YPtPdIn (No. 186), neutral Pt-site vacancy, 32-site supercell by DFT (r2SCAN) → mean outward relaxation of the nearest neighbours around the defect -0.003 Å, max. displacement of host atoms 0.068 Å
Ga5N2As3 (No. 5), neutral As-site vacancy (site 1 of 2), 30-site supercell by DFT (r2SCAN) → mean outward relaxation of the nearest neighbours around the defect -0.186 Å, max. displacement of host atoms 0.561 Å
Ca3Pt7Al2 (No. 12), neutral Ca-site vacancy (20-fold site), 36-site supercell by DFT (r2SCAN) → mean outward relaxation of the nearest neighbours around the defect -0.039 Å, max. displacement of host atoms 0.349 Å
Ca2Pt3PdGe4 (P-4m2), neutral Ca vacancy, 30-atom cell by DFT (r2SCAN) → mean outward relaxation of the nearest neighbours around the defect -0.015 Å, max. displacement of host atoms 0.053 Å
InGa3Al2Sb6 (No. 5), neutral Ga-on-Al antisite defect (site 2 of 2), 36-site supercell by DFT (r2SCAN) → mean outward relaxation of the nearest neighbours around the defect -0.009 Å, max. displacement of host atoms 0.011 Å
In4GaP3Sb2 (No. 119), neutral P-site vacancy (next to 2 Ga and 2 In), 30-site supercell by DFT (r2SCAN) → mean outward relaxation of the nearest neighbours around the defect -0.118 Å, max. displacement of host atoms 0.548 Å
MoPd6Zn (No. 123), neutral Zn-on-Pd antisite defect (next to 4 Mo and 8 Pd), 32-site supercell by DFT (r2SCAN) → mean outward relaxation of the nearest neighbours around the defect -0.012 Å, max. displacement of host atoms 0.055 Å
Sc5O2 (No. 2), neutral O-site vacancy, 28-site supercell by DFT (r2SCAN) → mean outward relaxation of the nearest neighbours around the defect 0.079 Å, max. displacement of host atoms 0.099 Å
CuGaSi2O6 (No. 146), neutral O-site vacancy (next to 1 Ga and 2 Si), 40-site supercell by DFT (r2SCAN) → mean outward relaxation of the nearest neighbours around the defect -0.075 Å, max. displacement of host atoms 1.120 Å
Zn3SSe2 (P3m1), neutral S vacancy (site 1 of 2), 36-atom cell by DFT (r2SCAN) → mean outward relaxation of the nearest neighbours around the defect -0.218 Å, max. displacement of host atoms 0.719 Å
V2CSi (No. 194), neutral C-on-Si antisite defect, 32-site supercell by DFT (r2SCAN) → mean outward relaxation of the nearest neighbours around the defect -0.136 Å, max. displacement of host atoms 0.142 Å
Sc4Pt2PdAg (No. 166), neutral Ag-site vacancy, 32-site supercell by DFT (r2SCAN) → mean outward relaxation of the nearest neighbours around the defect -0.072 Å, max. displacement of host atoms 0.079 Å
TiNbMo2 (No. 225), neutral Nb-site vacancy, 32-site supercell by DFT (r2SCAN) → mean outward relaxation of the nearest neighbours around the defect -0.187 Å, max. displacement of host atoms 0.187 Å
K2GeF6 (P-3m1), neutral F vacancy, 27-atom cell by DFT (PBEsol) → mean outward relaxation of the nearest neighbours around the defect -0.071 Å, max. displacement of host atoms 0.204 Å
Ni6In2N (Fm-3m), neutral Ni vacancy, 36-atom cell by DFT (r2SCAN) → mean outward relaxation of the nearest neighbours around the defect 0.103 Å, max. displacement of host atoms 0.110 Å
Ga3Al4P6As (Cm), neutral Al vacancy (site 1 of 4), 28-atom cell by DFT (r2SCAN) → mean outward relaxation of the nearest neighbours around the defect 0.008 Å, max. displacement of host atoms 0.075 Å
Pd7Al (No. 225), neutral Pd-on-Al antisite defect, 32-site supercell by DFT (r2SCAN) → mean outward relaxation of the nearest neighbours around the defect 0.044 Å, max. displacement of host atoms 0.044 Å
Sr2Au3Al4Sb (No. 115), neutral Au-site vacancy (4-fold site), 30-site supercell by DFT (PBEsol) → mean outward relaxation of the nearest neighbours around the defect 0.289 Å, max. displacement of host atoms 0.346 Å
TiCoAl (No. 107), neutral Ti-site vacancy, 27-site supercell by DFT (r2SCAN) (remark: doubtful: the result may have an error that comes from the set-up or the analysis) → mean outward relaxation of the nearest neighbours around the defect -0.022 Å
MnGa3 (No. 136), neutral Ga-site vacancy (8-fold site), 32-site supercell by DFT (PBEsol) → mean outward relaxation of the nearest neighbours around the defect -0.078 Å, max. displacement of host atoms 0.277 Å
Mg3Zr (P63/mmc), neutral Mg vacancy, 24-atom cell by DFT (r2SCAN) → mean outward relaxation of the nearest neighbours around the defect -0.013 Å, max. displacement of host atoms 0.053 Å
Ir5Ge7 (No. 107), neutral Ge-site vacancy (site 1 of 3), 36-site supercell by DFT (r2SCAN) → mean outward relaxation of the nearest neighbours around the defect 0.064 Å, max. displacement of host atoms 0.238 Å
NbWMo2 (No. 123), neutral Mo-on-W antisite defect, 32-site supercell by DFT (r2SCAN) → mean outward relaxation of the nearest neighbours around the defect -0.002 Å, max. displacement of host atoms 0.003 Å
Ge5Si2 (No. 44), neutral Ge-site vacancy (site 5 of 6), 28-site supercell by DFT (r2SCAN) → mean outward relaxation of the nearest neighbours around the defect -0.435 Å, max. displacement of host atoms 0.843 Å